Calculated properties

film of amorphous Ba0.8Sc0.2O1.1 on 4H-SiC
functional: dielectric-dependent PBE0
remark: a learned potential made the glass
calculated dielectric film band gap (Eg): 4.36 eV

Pnnm PtGe2(010) on P63mc AlN(10-10)
functional: r2SCAN+rVV10
remark: this method failed a lab check: work of separation
work of separation per unit area: 1.59 J m⁻²

Pm-3m KMgF3(100) on Fd-3m C(100), fit 2
functional: r2SCAN+rVV10
minimum interfacial distance: 1.39 angstrom

HfSiO4(100) [I41/amd] with a MgF2(110) [P42/mnm] overlayer
functional: r2SCAN+rVV10 with HSE06 band edges
valence band offset ΔEv (positive if lower in HfSiO4): -1.54 eV
conduction band offset ΔEc (positive if lower in HfSiO4): 0.799 eV

Nb2O5(001) [C2/c] with an AlGaN2(010) [Pmc21] [wurtzite (10-10)] overlayer, fit 2
functional: r2SCAN+rVV10 with HSE06 band edges
valence band offset ΔEv (positive if lower in Nb2O5): 1.52 eV
conduction band offset ΔEc (positive if lower in Nb2O5): 1.80 eV

Fm-3m MgO(100) on F-43m Li2AgSb(100)
functional: r2SCAN+rVV10 with HSE06 band edges
valence band offset ΔEv (positive if lower in Li2AgSb): -4.64 eV
conduction band offset ΔEc (positive if lower in Li2AgSb): 1.39 eV

BeF2(10-10) [P3121]/ScAlO3(110) [Pnma]
functional: r2SCAN+rVV10
work of separation per unit area: 2.24 J m⁻²
minimum interfacial distance: 1.59 angstrom
dipole potential step across the interface: 2.12 eV

Bi2 O12 Re3 in P4/mmm
functional: r2SCAN meta-GGA
magnetization M: 0.00 μB per atom

HfS3(001) [P21/m] with a HfSiO4(101) [I41/amd] overlayer
functional: r2SCAN+rVV10 with HSE06 band edges
valence band offset ΔEv (positive if lower in HfS3): -0.382 eV
conduction band offset ΔEc (positive if lower in HfS3): 4.97 eV

SrF2(111) [Fm-3m]/ZrS3(001) [P21/m]
functional: r2SCAN+rVV10
work of separation per unit area: 0.295 J m⁻²
minimum interfacial distance: 3.17 angstrom
dipole potential step across the interface: 0.390 eV

CdSTe (43.75% Te)/Zn0.375Cd0.625Se0.6875Te0.3125 heterojunction, pseudomorphic on ZnTe(001)
functional: HSE06+SOC
conduction band offset ΔEc (positive if lower in CdS0.5625Te0.4375): 0.0730 eV
valence band offset ΔEv (positive if lower in Zn0.375Cd0.625Se0.6875Te0.3125): -0.0376 eV
calculated band gap of CdS0.5625Te0.4375: 1.29 eV
calculated band gap of Zn0.375Cd0.625Se0.6875Te0.3125: 1.33 eV

Mo2B(211) [I4/mcm]/BaH2(100) [Pnma]
functional: r2SCAN+rVV10
minimum interfacial distance: 1.81 angstrom
dipole potential step across the interface: 1.81 eV

β-(Al0.125Ga0.875)2O3/β-Al0.75In0.25GaO3 heterojunction, pseudomorphic on β-(Al0.125Ga0.875)2O3(−201)
functional: a dielectric-dependent hybrid+SOC
conduction band offset ΔEc (positive if lower in β-(Al0.125Ga0.875)2O3): 0.337 eV
calculated band gap of β-(Al0.125Ga0.875)2O3: 5.31 eV
calculated band gap of β-Al0.75In0.25GaO3: 5.57 eV

Mg(0001) [P63/mmc]/NbP(101) [I41md], fit 3
functional: r2SCAN+rVV10
minimum interfacial distance: 2.41 angstrom

As1 Cd2 F2 Sb1 Sr2 in Pmma
functional: r2SCAN meta-GGA
density: 5.85 g/cm^3
energy above the convex hull of competing phases: 36 meV per atom
cohesive energy of the solid: 3.62 eV atom⁻¹

Gd3Si5/AlGaSb2(110) contact
functional: r2SCAN meta-GGA
specific interface energy γi: -0.172 J m⁻²

RhSi/BeTe(001) contact
functional: r2SCAN meta-GGA
specific interface energy γi: 1.54 J m⁻²

monolayer HfSSe stacked on monolayer MoSeTe
functional: r2SCAN+rVV10 with HSE06 band edges
remark: unreliable, as it has next to no gap; this method failed a lab check: barrier for holes
valence band offset ΔEv (positive if lower in HfSSe): 1.10 eV

Ba3P2O8(0001) [R-3m] with a MgO2H2(0001) [P-3m1] overlayer
functional: r2SCAN+rVV10 with HSE06 band edges
valence band offset ΔEv (positive if lower in Ba3P2O8): -0.920 eV
conduction band offset ΔEc (positive if lower in Ba3P2O8): -1.44 eV

ScGe(010) [Cmcm]/Ni(100) [Fm-3m]
functional: r2SCAN+rVV10
work of separation per unit area: 3.33 J m⁻²
minimum interfacial distance: 2.37 angstrom
work function difference (ScGe minus Ni): -2.08 eV

C6 F2 Li1 Ta6 in Pmma
functional: r2SCAN meta-GGA
volume: 11.4 Å3/atom

Pnma Sr3GeO(100) on P4/nmm LaOF(100)
functional: r2SCAN+rVV10 with HSE06 band edges
valence band offset ΔEv (positive if lower in LaOF): 4.80 eV
conduction band offset ΔEc (positive if lower in LaOF): -0.937 eV

Bi2Al4O9(010) [Pbam] with a BaO(100) [Fm-3m] overlayer, fit 2
functional: r2SCAN+rVV10 with HSE06 band edges
valence band offset ΔEv (positive if lower in Bi2Al4O9): 1.49 eV
conduction band offset ΔEc (positive if lower in Bi2Al4O9): 0.861 eV

Pd(110) [Fm-3m] contact to BeO(11-20) [P63mc], fit 3
functional: r2SCAN+rVV10 with HSE06 band edges
remark: this method failed a lab check: a barrier's change between two metals on one substrate
n-SBH: 5.36 eV
p-SBH: 4.23 eV

Cd3 O2 S14 Zn13(101) surface in P-4m2
functional: r2SCAN meta-GGA
remark: may be polar
E_surf: 0.63 J m⁻²

CuMnAs(001) [P4/nmm]/MgO(100) [Fm-3m]
functional: r2SCAN+rVV10
remark: this method failed a lab check: work of separation
work of separation per unit area: 0.801 J m⁻²

I4/mmm La2BiO2(101) on Fm-3m Rb2O(111), fit 2
functional: r2SCAN+rVV10 with HSE06 band edges
remark: this method failed a lab check: a barrier's change between two metals on one substrate
n-SBH: 0.986 eV
p-SBH: 1.76 eV

Ba3V2O8(0001) [R-3m] with a SrS(100) [Fm-3m] overlayer
functional: r2SCAN+rVV10 with HSE06 band edges
valence band offset ΔEv (positive if lower in Ba3V2O8): 2.17 eV
conduction band offset ΔEc (positive if lower in Ba3V2O8): 0.239 eV

CrN(100) [Fm-3m]/BaSiO3(001) [P212121]
functional: r2SCAN+rVV10
work of separation per unit area: 0.909 J m⁻²
minimum interfacial distance: 2.07 angstrom
dipole potential step across the interface: 1.70 eV

InAs/AlAsSb (62.5% Sb) heterojunction, pseudomorphic on InP(001)
functional: HSE06+SOC
conduction band offset ΔEc (positive if lower in InAs): 1.09 eV
valence band offset ΔEv (positive if lower in AlAs0.375Sb0.625): 0.00958 eV
calculated band gap of InAs: 0.319 eV
calculated band gap of AlAs0.375Sb0.625: 1.41 eV

InAsSb (6.25% Sb)/InAlAs (56.25% In) heterojunction, pseudomorphic on InAs(001)
functional: HSE06+SOC
conduction band offset ΔEc (positive if lower in InAs0.9375Sb0.0625): 0.542 eV
valence band offset ΔEv (positive if lower in In0.5625Al0.4375As): 0.182 eV
calculated band gap of InAs0.9375Sb0.0625: 0.212 eV
calculated band gap of In0.5625Al0.4375As: 0.936 eV

Ir3Ti on amorphous ZrO2
functional: r2SCAN meta-GGA
remark: a learned potential made the glass; this method failed a lab check: effective work function on HfO₂
metal gate effective work function: 4.62 eV